First-principles data

PBEsol ΔSCF on r2SCAN+rVV10 geometries predicts that a C atom (in C4H10AlO; bonded to 3 H and C; one of 2 alike) of the adsorbed product of the step O-AlEt2* + H2O2 → O-AlEt(OEt)* + H2O (earlier: AlEt3 monomer binds at O-H and loses Et as C2H6) on hydroxylated α-Al<sub>2</sub>O<sub>3</sub>(0001) termination with 15.3 μ-OH/nm² (coverage 0.73 per nm²) (remark: its lab check passed, but had no case like this; the product may have lower forms) has a core-level C 1s binding energy (from the vacuum level of the adsorbate-free surface, calibrated to one measured line) of 288.83 eV.

PBEsol on HSE06 geometries predicts that the zirconium–nitrogen complex (Zr<sub>Al</sub>–N<sub>i</sub>) in AlN (aluminum nitride) (charge +1, spin 1/2, about C1 symmetry, nucleus: Al with 4 N at 1.85 to 1.87 Å, 2.7 Å from the atom with the most spin) (remark: the isotropic part lacks core polarization) has an isotropic ²⁷Al hyperfine coupling a of 63.1 MHz and an axial ²⁷Al hyperfine coupling b (A∥ = a + 2b) of 7.49 MHz.

r2SCAN ΔSCF gives the O atom (of those within 4 Å) whose 1s level changes most at an O vacancy holding one H (charge +1) in amorphous indium gallium zinc oxide with an atomic ratio of In:Ga:Zn = 2:3:1 (remark: not checked against measurements; a learned potential made the glass; without the cell's charged background, about 0.2 eV higher per unit of positive charge; some sites include a lasting rearrangement of the glass) a core-level O 1s binding-energy shift (relative to its element's mean in the defect-free film, mean over the 5 sites where it's bonded to 1 In and 2 Ga) of 0.35 eV and a core-level O 1s binding-energy shift (relative to its element's mean in the defect-free film, mean over the 4 sites where it's bonded to 1 In, 1 Ga and 1 Zn) of -0.17 eV.

r2SCAN+rVV10 predicts that ferroelectric t-PbZr<sub>0.5</sub>Ti<sub>0.5</sub>O<sub>3</sub>(001) (P4mm) between (001)-oriented aluminum plates with no voltage across them (16 cation planes thick, ending in (Zr,Ti)O2 below and PbO above, ordered alloy, fcc Al strained to fit the film, abrupt single-domain model, polarized toward the top interface) (remark: the same calculation in HSE06 missed its lab check; an electrode reconstructed; carriers spilled into the film in r2SCAN+rVV10, so barriers and fields reflect a pinned band edge, not the interface) has an electron barrier (interface that the polarization points away from) of -0.21 eV, an electron barrier (interface that the polarization points toward) of 0.87 eV, a hole barrier (interface that the polarization points away from) of 3.00 eV and a hole barrier (interface that the polarization points toward) of 1.93 eV.

harmonic transition-state theory on r2SCAN+rVV10//rev-vdW-DF2 gives Al(iPr-amd)(CH<sub>3</sub>)<sub>2</sub>* → Al(CH<sub>3</sub>)<sub>2</sub>* + iPr-amd* on NiAl(100) (Al-terminated) (iPr-amd: N,N'-diisopropylacetamidinate) (remark: the same calculation in rev-vdW-DF2 missed its lab check on barriers) a log10 of the forward rate constant in s⁻¹ (200 °C) of 6.5, a log10 of the forward rate constant in s⁻¹ (300 °C) of 7.8, a log10 of the forward rate constant in s⁻¹ (400 °C) of 8.6, a log10 of the backward rate constant in s⁻¹ (300 °C, per site at unit coverages) of 1.8 and a log10 of the reaction probability per collision from the gas (300 °C) of 0.0.

HSE06 on r2SCAN geometries gives an O atom (bonded to 2 In and 1 Zn; 3.24 Å from the defect) at two interstitial H from a split H2 (charge 0; as one H on metal and a hydroxyl; the metals nearest to either H are Zn at 1.8 Å, In at 2.0 Å, Zn at 2.5 Å, In at 2.6 Å and In at 2.6 Å) in amorphous InZnO_x (In/Zn = 2/1) (remark: such values missed their lab check; a learned potential made the glass) a quadrupole coupling C_Q of ¹⁷O of 5.02 MHz.

HSE06 gives Si on In's site next to a vacancy of In in zinc-blende InP (space group F-43m) (in its lowest form at each charge) a relaxation volume (charge -2, Fermi level at the valence band top) of -36.6 Å³, a relaxation volume (charge -2, Fermi level at the conduction band bottom) of -64.9 Å³, a slope of the formation energy with tensile biaxial strain in the (001) plane (charge -2, Fermi level at the valence band top, minimum over orientations) of 118 meV/%, a slope of the formation energy with tensile biaxial strain in the (001) plane (charge -2, Fermi level at the valence band top, maximum over orientations) of 162 meV/%, a slope of the formation energy with tensile strain under uniaxial stress along [110] (charge -2, Fermi level at the valence band top, minimum over orientations) of 44 meV/% and a slope of the formation energy with tensile strain under uniaxial stress along [110] (charge -2, Fermi level at the valence band top, maximum over orientations) of 81 meV/%.

HSE06 on r2SCAN geometries gives an O atom (bonded to 2 Ga and 1 Zn; 2.32 Å from the defect) at an O vacancy holding one H (charge -1; as H on metal; the missing O was bonded to 1 Ga and 3 Zn; nearest metals Zn at 1.7 Å, Ga at 1.7 Å, Zn at 1.8 Å, Zn at 2.1 Å and Zn at 3.7 Å) in amorphous Ga-Zn oxide (Ga:Zn = 1:1) (remark: such values missed their lab check; a learned potential made the glass; it may ionize in a larger cell; metals trap two of the electrons) a quadrupole coupling C_Q of ¹⁷O of 5.65 MHz.

harmonic transition-state theory on rev-vdW-DF2 predicts that IrF* dissociation to Ir* and F* on Ir(111) at a preadsorbed N coverage of 3.9 nm⁻² (1.03 nm² cell) (remark: this method missed its lab check on clean surfaces' barriers) has a log10 of the forward rate constant in s⁻¹ (200 °C) of -3.0, a log10 of the forward rate constant in s⁻¹ (300 °C) of -0.3, a log10 of the forward rate constant in s⁻¹ (400 °C) of 1.6 and a log10 of the backward rate constant in s⁻¹ (300 °C, per site at unit coverages) of 9.9.

B2GP-PLYP-D3(BJ)//ωB97X-D3(BJ) gives the gas-phase dissociative electron attachment e⁻ + Ti(NHMe)(NMe2)3 → Ti(NMe2)3⁻ + NHMe (remark: not checked against measurements; a ground state's spin is unsure) a thermochemical threshold energy at 0 K of 3.83 eV.

r2SCAN+rVV10//rev-vdW-DF2 predicts that the reaction TaCp2N* → TaCp2* + N* on N-terminated ε-TaN(10-11) (remark: the same calculation in rev-vdW-DF2 missed its lab check; an adsorbate's ring lies on the surface, and has nearly left its metal; the saddle has no imaginary mode on a rigid slab; the barrier may be far too high, as the path may not begin at the reactant's lowest pose) has an activation barrier from the adsorbed reactant of 1.55 eV.

PBEsol gives the band of the C-C stretch of CH bonded to two C and Hf (mixed with the bend of CH bonded to two C and Hf; the higher in wavenumber of 2 such; 4 modes per cell) at the reacting site after the step O-H* + HfCp2Cl2 → O-Hf(C5H5)2Cl* + HCl on hydroxylated monoclinic HfO<sub>2</sub>(-111) with terminal and bridging OH densities of 2.3 and 2.3 nm⁻² respectively (1.3 nm² cell) (remark: the product may have lower forms) a mean length of the stretching bonds of 1.418 Å.

r2SCAN+rVV10 gives perovskite CaTiO<sub>3</sub>:Sr,Zr (6 Sr_Ca + 6 Zr_Ti per 8 f.u.) (one quasi-random cell, stress-free, space group P1, pseudocubic axes a ≤ b ≤ c) (remark: not checked against measurements) a lattice constant a of 4.017 Å, a lattice constant b of 4.026 Å, a lattice constant c of 4.060 Å and a volume per formula unit of 65.65 Å³.

r2SCAN+rVV10 on rev-vdW-DF2 geometries gives an ordered monolayer of the phosphonic acid C4H11O3P (R-PO(OH)2 → RPO3H* + ½ H2, R = butyl) on bare Pt(111) (4.28 molecules per nm², 2 per cell) (remark: not checked against measurements) a reaction energy per molecule (from the uncoated surface and the gas, negative if favourable) of -1.27 eV and a work function of the uncoated surface of 5.84 eV.

PBEsol ΔSCF on r2SCAN+rVV10 geometries gives a C atom (in a molecule with no bond to the surface; bonded to 3 H and C) of intact adsorbed BuNH2 on Si(100)-(2×1) slab with one OH at the same end of every dimer in a row and one H at the opposite end (coverage 0.85 per nm²) (remark: not checked against measurements; the surface is metastable, as it has a lower form) a core-level C 1s binding-energy shift (relative to C bonded to 3 H and C in gaseous BuNH2) of -1.12 eV.

r²SCAN predicts that a freestanding nanowire (growth direction [2-1-10], diameter 0.58 nm) of Pt-Al compound Pt<sub>2</sub>Al<sub>3</sub> (space group P-3m1) (7 atoms per repeat, as Al4Pt3) (remark: magnetic here, unlike the bulk, perhaps spuriously; functionals differ widely on its moments; another spin state competes) has a largest atomic magnetic moment of 0.20 μB, a lowest atomic magnetic moment (negative if opposed to the largest) of 0.00 μB and a net sum of the atomic magnetic moments (per 7-atom cell) of 0.40 μB.